Formula	Symmetry	System	experiment	Theory	Remark	Result
TiMoS₄	P2/m	+1% biaxial strain in the (001) plane	-	PBE+D3(BJ)	-	cell parameter a 5.659 angstrom; b 3.273 angstrom; c lattice constant 6.157 angstrom; volumetric mass density 4.165 g/cm^3; nearest-neighbor distance averaged over all atoms 2.411 angstrom; d_min(Ti–first shell) 2.407 angstrom
ordered Sn₀.₂Si₀.₈C	P3m1	-	-	GFN1-xTB (tight binding)	-	bulk modulus 199 GPa
NbWV₂O₈	Cmm2	-	-	PBE	doubtful: it includes the strain energy of another functional's geometry	formation enthalpy -2.4 eV/atom
Ga2AlAs3	P3m1	-	-	PBEsol	-	volume per atom 23 Å³ per atom
Al₂O₂Se	I4/mmm	-	-	LDA	-	formation enthalpy -2.1 eV/atom
Ru₂PtNi	P2/m	at 12 GPa	-	optB88-vdW	-	volume per atom 13 Å³ per atom
ordered Zr₀.₅Ti₀.₅SnS₄	-	isolated sheet	-	PBE	-	conduction-band effective mass 1.04 m₀
AlBN2	R3m	+1% uniaxial strain along [0001]	-	PBEsol	-	mean strain normal to the load axis -0.158 %
K₄AgAuBi₂	C2/m	+0.5% biaxial strain in the (100) plane	-	PBE	-	orientationally averaged effective hole mass (harmonic average) 1.142 m₀; energy difference ΔE with respect to the unstrained lattice 0.079 meV/atom; average in-plane normal stress (+ tensile, − compressive) 0.110 GPa
WMo₂CrN₄	P3m1	-	-	MACE-MPA-0 (machine-learned potential)	-	elastic constant C44 184.1 GPa; Hill-averaged Poisson ratio 0.302; polycrystalline longitudinal sound velocity 7.959 km s⁻¹; transverse elastic wave velocity in the polycrystal 4.235 km s⁻¹; Debye temperature from elastic wave velocities 661.1 K
CuPbF₆	P1̄	+2.25% shear strain between [001] and [100]	-	MACE-MPA-0+D3(BJ) (machine-learned potential)	-	energy difference ΔE with respect to the unstrained lattice 0.991 meV/atom; shearing stress 0.977 GPa
titanium aluminide	P6̄m2	-1% biaxial strain in the (0001) plane	-	EAM (force field)	-	energy difference ΔE with respect to the unstrained lattice 1.727 meV/atom; average in-plane normal stress (+ tensile, − compressive) -1.641 GPa
B3 titanium carbide	-	-	TiC (face-centred cubic, Fm-3m): formation enthalpy -183.8 kJ/mol, or -0.9525 eV/atom (298 K)	LDA	-	formation enthalpy -0.1 eV/atom
cubic perovskite lead zirconate	-	-	-	revTPSS	doubtful	orientationally averaged effective hole mass (harmonic average) 1.559 m₀
Au₄SnSb	R3	at 8 GPa	-	LAK	-	electronic DOS in a window of about ±0.2 eV centered on the Fermi energy 0.308 states/eV per atom
Fe₅Ni₃	Cmmm	+2.4% biaxial strain in the (100) plane	-	SevenNet-l3i5 (machine-learned potential)	-	energy difference ΔE with respect to the unstrained lattice 14.67 meV/atom; average in-plane normal stress (+ tensile, − compressive) 8.615 GPa
InAl₂	I4/mmm	-	-	PET-OMAD-S (machine-learned potential)	-	Voigt–Reuss–Hill shear modulus 10.87 GPa; aggregate Young's modulus Y (VRH) 30.65 GPa; elastic constant C11 87.33 GPa; elastic constant C12 42.65 GPa; elastic constant C13 47.50 GPa; elastic constant C33 65.72 GPa
ordered Ga₀.₇₅In₀.₂₅N	P3m1	-	-	PBEsol	-	cell parameter a 3.264 angstrom; c lattice constant 10.71 angstrom; volumetric mass density 6.384 g/cm^3; nearest-neighbor distance averaged over all atoms 1.963 angstrom
Cd₃TeS₂	Cmc2₁	+1.2% uniaxial strain along [100]	-	LDA	-	energy difference ΔE with respect to the unstrained lattice 0.584 meV/atom; uniaxial tensile stress (negative in compression) 0.573 GPa
NaYBi₆	P4/mmm	+0.75% uniaxial strain along [001]	-	PET-OMAD-S (machine-learned potential)	-	energy difference ΔE with respect to the unstrained lattice 0.106 meV/atom; uniaxial tensile stress (negative in compression) 0.159 GPa
B31 nickel monosilicide	-	-3% biaxial strain in the (001) plane	-	LDA	doubtful	energy difference ΔE with respect to the unstrained lattice 23.78 meV/atom
Pb₄MnAs₃O₁₃	R3m	-	-	r²SCAN	-	total magnetic moment per atom 0.2 μB per atom
NiAl	P213	-	NiAl (B2, Pm-3m): density 5.9 g/cm³	PBE	-	volumetric mass density 5.745 g/cm^3; nearest-neighbor distance averaged over all atoms 2.416 angstrom; cell parameter a 4.627 angstrom; average distance from the Al site to its 7 nearest neighbors 2.479 angstrom
GaBAs₂	R3m	-	-	HSE06	-	calculated band-gap energy 1.0 eV